Calculated properties

When Re replacing Ti (ReTi) in titanium disilicide (TiSi2) (Cmcm) is calculated with DFT (r2SCAN) (remark: not checked against measurements), the Re impurity formation energy, referenced to bulk Re and bulk Ti is 2.40 eV.
We ran PBEsol on rescaled r2SCAN geometries on I trapped at a vacancy of Ir in IrSi (Pnma) (I next to 6 Si and 4 Ir, including the vacancy's formation, I taken from HI with release of H2, removed Ir referred to the pure element) (remark: not checked against measurements) and found that its solution energy without ZPE correction is 5.15 eV and its solution energy E_sol with r²SCAN ZPE is 5.17 eV.
When molybdenum interstitial in amorphous GeSe (charge +3, Fermi level at mid-gap, mean over cells' lowest sites) is calculated with DD-PBE0 on r2SCAN geometries (remark: not checked against measurements; a learned potential made the glass), the solution energy relative to a free molybdenum atom is -4.70 eV.
When one H2 molecule in Si-rich a-SiN:H with 13 at.% H (Si52N56H16 model) (at one cell's lowest site, centred 2.48 Å from the nearest atom of the undisturbed glass, closest contact H to H 2.20 Å) is calculated with rev-vdW-DF2 on r2SCAN+rVV10 geometries (remark: not checked against measurements; the glass is a bond-switching model), the gas insertion energy E_ins (w.r.t. the free gas, negative for binding) is -0.15 eV.
We ran RPBE on rescaled r2SCAN geometries on interstitial P in OsAl (Pm-3m) (most stable site, P next to 2 Al and 4 Os, P taken from PH3 with release of H2) (remark: not checked against measurements) and found that its solution energy without ZPE correction is 3.62 eV and its solution energy E_sol with r²SCAN ZPE is 3.49 eV.
We ran PBEsol on r2SCAN geometries on Sb replacing N (SbN) in ditantalum nitride (Ta2N) (P-31m) (the lowest of the inequivalent sites, rich limits set by the pure elements or spontaneous vacancies, ignoring other compounds) (remark: not checked against measurements) and found that its Sb impurity formation energy in the Ta-rich limit, referenced to bulk Sb is 6.99 eV and its Sb impurity formation energy in the N-rich limit, referenced to bulk Sb is 10.16 eV.
We ran RPBE on r2SCAN geometries on Sc replacing Ni (ScNi) in trinickel silicide (Ni3Si) (Pm-3m) (remark: not checked against measurements) and found that its Sc impurity formation energy, referenced to bulk Sc and bulk Ni is 0.34 eV.
We ran PBEsol on r2SCAN geometries on Be replacing Sc (BeSc) in scandium trialuminide (Al3Sc) (Pm-3m) (remark: not checked against measurements) and found that its Be impurity formation energy, referenced to bulk Be and bulk Sc is 3.50 eV.
We ran DFT (r2SCAN) on Rh replacing Nb (RhNb) in niobium trialuminide (NbAl3) (I4/mmm) (remark: not checked against measurements) and found that its Rh impurity formation energy, referenced to bulk Rh and bulk Nb is 0.26 eV.
We ran PBEsol on r2SCAN geometries on an extra La atom in amorphous Ta50N32O18 (relaxed from the largest voids, mean over sites) (remark: not checked against measurements; a learned potential made the glass; the glass settled further at some sites) and found that its solution energy relative to bulk La is -2.60 eV.
When K on Si's site in Mo3Si (Pm-3n) (rich limits set by the pure elements or spontaneous vacancies, ignoring other compounds) is calculated with optB86b-vdW on r2SCAN geometries (remark: not checked against measurements), the K impurity formation energy in the Mo-rich limit, referenced to bulk K is 7.25 eV and the K impurity formation energy in the Si-rich limit, referenced to bulk K is 8.48 eV.
We ran r2SCAN+rVV10 on rescaled r2SCAN geometries on the S interstitial (S_i) in aluminum (Al) (Fm-3m) (most stable site, S next to 4 Al, S taken from S2 gas) (remark: not checked against measurements) and found that its solution energy without ZPE correction is 1.34 eV and its solution energy E_sol with r²SCAN ZPE is 1.38 eV.
We ran DFT (r2SCAN) on Ge replacing Si (GeSi) in palladium silicide (Pd2Si) (P-62m) (the lowest of the inequivalent sites, rich limits set by the pure elements or spontaneous vacancies, ignoring other compounds) (remark: not checked against measurements) and found that its Ge impurity formation energy in the Pd-rich limit, referenced to bulk Ge is -1.69 eV and its Ge impurity formation energy in the Si-rich limit, referenced to bulk Ge is 0.38 eV.
We ran optB86b-vdW on r2SCAN geometries on Ga replacing Ta (GaTa) in tantalum hemicarbide (Ta2C) (P-3m1) (remark: not checked against measurements) and found that its Ga impurity formation energy, referenced to bulk Ga and bulk Ta is 2.70 eV.
We ran PBEsol on r2SCAN geometries on rhenium interstitial in amorphous Pd80Si20 (relaxed from the largest voids, mean over sites) (remark: not checked against measurements; a learned potential made the glass) and found that its solution energy relative to bulk Re is 2.04 eV and its insertion energy at the transition state of the easiest hop, with respect to bulk Re is 3.01 eV.
We ran PBEsol on r2SCAN geometries on rhodium interstitial in amorphous Ga2O3 (charge +1, Fermi level at mid-gap, mean over cells' lowest sites) (remark: not checked against measurements; a learned potential made the glass) and found that its solution energy relative to bulk Rh is 0.84 eV and its solution energy relative to a free rhodium atom is -5.83 eV.